First-principles data

Sc10Bi3Sb5Te2 (Amm2); DFT-r2SCAN; average bond length from Sb to its 6 closest atoms: 2.955 angstrom